First-principles data

Q: What does optB86b-vdW give for Si2S (Cmcm)?
A: The net magnetic moment μ is 0.0 Bohr magnetons per atom.

Task: estimate the r2SCAN result for fluorite-type SrCl2 (Fm-3m).
Answer: net magnetic moment μ 0.0 Bohr magnetons per atom

Q: What does HSE06 give for 1:2 ordered perovskite Ba3ZnTa2O9?
A: The net magnetic moment μ is 0.0 Bohr magnetons per atom.

Q: What does r2SCAN give for Ti4CO (Imma) (remark: the magnetic order is undecided)?
A: The net magnetic moment μ is 0.1 Bohr magnetons per atom.

Q: What does r2SCAN give for Y3BC3 (P4/mmm)?
A: The net magnetic moment μ is 0.0 Bohr magnetons per atom.

Q: What does HSE06 give for Dy3GaO6 (Cmc2_1, no. 36) (remark: 4f moments left out)?
A: The net magnetic moment μ is 0.0 Bohr magnetons per atom.

Q: What does HSE06 give for SrTa4O11 (P6_322, no. 182)?
A: The net magnetic moment μ is 0.0 Bohr magnetons per atom.

Task: estimate the r2SCAN result for Li8SrAl4 (I4/mmm, no. 139).
Answer: net magnetic moment μ 0.0 Bohr magnetons per atom